Computed values

Q: What does DFT (r2SCAN) give for Pd₃PtAl₃Si (R3, no. 146)?
A: The ρλ product along the least favorable axis is 20.4 ×10⁻¹⁶ Ω m².

Task: estimate the DFT (r2SCAN) result for Y₂Rh₅Zn₂In (P4/mbm, no. 127).
Answer: ρλ product along the least favorable axis 22.8 ×10⁻¹⁶ Ω m²

Q: What does DFT (r2SCAN) give for BaCaAu (P2₁/c, no. 14)?
A: The ρλ product along the least favorable axis is 37.3 ×10⁻¹⁶ Ω m².

Task: estimate the DFT (r2SCAN) result for ScZr₄Pd₅ (P4/mmm, no. 123).
Answer: ρλ product along the least favorable axis 13.4 ×10⁻¹⁶ Ω m²

Task: estimate the DFT (r2SCAN) result for SrMgAu₂Ge (Imm2, no. 44).
Answer: ρλ product along the least favorable axis 23.5 ×10⁻¹⁶ Ω m²

Q: What does DFT (r2SCAN) give for Cu₂CoGa (P4/mmm, no. 123)?
A: The ρλ product along the least favorable axis is 13.5 ×10⁻¹⁶ Ω m² and the spin polarisation of the current is 81 %.

Task: estimate the DFT (r2SCAN) result for Sc3MgRh (C2/m).
Answer: ρλ product along the least favorable axis 26.8 ×10⁻¹⁶ Ω m² and spin polarisation of the current 1 %

Task: estimate the DFT (r2SCAN) result for Cs₃Rb₃AlF₈ (R3̄m, no. 166).
Answer: ρλ product along the least favorable axis 292 ×10⁻¹⁶ Ω m² and spin polarisation of the current -6 %

Q: What does DFT (r2SCAN) give for Cr3Ni7 (C2/m)?
A: The ρλ product along the least favorable axis is 27.3 ×10⁻¹⁶ Ω m².

Task: estimate the DFT (r2SCAN) result for U2Co3Ge (P63/mmc).
Answer: ρλ product along the least favorable axis 23.4 ×10⁻¹⁶ Ω m²

Q: What does DFT (r2SCAN) give for W₈Cr (I4/mmm, no. 139)?
A: The ρλ product along the least favorable axis is 10.3 ×10⁻¹⁶ Ω m².

Task: estimate the DFT (r2SCAN) result for Sr2Ni2Ir (Immm).
Answer: ρλ product along the least favorable axis 145 ×10⁻¹⁶ Ω m² and spin polarisation of the current -5 %

Q: What does DFT (r2SCAN) give for ZrNbMo14 (Cmmm)?
A: The ρλ product along the least favorable axis is 9.56 ×10⁻¹⁶ Ω m².

Task: estimate the DFT (r2SCAN) result for Co2MnS4 (Imma).
Answer: ρλ product along the least favorable axis 45.8 ×10⁻¹⁶ Ω m² and spin polarisation of the current 100 %

Q: What does DFT (r2SCAN) give for NbCrFe (Imma, no. 74)?
A: The ρλ product along the least favorable axis is 23.1 ×10⁻¹⁶ Ω m².

Task: estimate the DFT (r2SCAN) result for LaScAl₆ (P6̄m2, no. 187).
Answer: ρλ product along the least favorable axis 28.0 ×10⁻¹⁶ Ω m²

Task: estimate the DFT (r2SCAN) result for Li2MgRhO4 (P2/m).
Answer: ρλ product along the least favorable axis 137 ×10⁻¹⁶ Ω m² and spin polarisation of the current -100 %

Q: What does DFT (r2SCAN) give for Ca₂Pd₃In (R3̄m, no. 166)?
A: The ρλ product along the least favorable axis is 19.2 ×10⁻¹⁶ Ω m².

Q: What does DFT (r2SCAN) give for Nb5Te4 (I4/m)?
A: The ρλ product along the least favorable axis is 31.7 ×10⁻¹⁶ Ω m².

Task: estimate the DFT (r2SCAN) result for La₃ZnSi₂ (Pnma, no. 62).
Answer: ρλ product along the least favorable axis 116 ×10⁻¹⁶ Ω m² and spin polarisation of the current 68 %

Q: What does DFT (r2SCAN) give for TaNb₂W (P4/mmm, no. 123)?
A: The ρλ product along the least favorable axis is 5.14 ×10⁻¹⁶ Ω m².

Q: What does DFT (r2SCAN) give for Zr₃Co₈Zn (R3m, no. 160)?
A: The ρλ product along the least favorable axis is 17.3 ×10⁻¹⁶ Ω m² and the spin polarisation of the current is 64 %.

Task: estimate the r²SCAN+rVV10 result for TlBa₅I₅ (C2/m, no. 12).
Answer: ρλ product along the least favorable axis 320 ×10⁻¹⁶ Ω m²

Task: estimate the DFT (r2SCAN) result for Ca2In9Sn (P4/mmm).
Answer: ρλ product along the least favorable axis 18.1 ×10⁻¹⁶ Ω m²